Simulation summary

## stibnite Sb2S3 in Pnma, interstitial N
r2SCAN+rVV10 results
distance from the N atom to its nearest neighbour, S (charge +5): 1.62 Å
distance from the N atom to its nearest neighbour, S (charge +4): 1.65 Å
distance from the N atom to its nearest neighbour, S (charge +3): 1.67 Å
distance from the N atom to its nearest neighbour, S (charge 0): 1.66 Å
distance from the N atom to its nearest neighbour, S (charge -1): 1.69 Å
distance from the N atom to its nearest neighbour, Sb (charge -3): 2.05 Å